Task: estimate the DFT (PBEsol) result for trigonal ordered Cd0.5Zn0.5Se in P3m1.
Answer: volume per atom 25.3 A^3/atom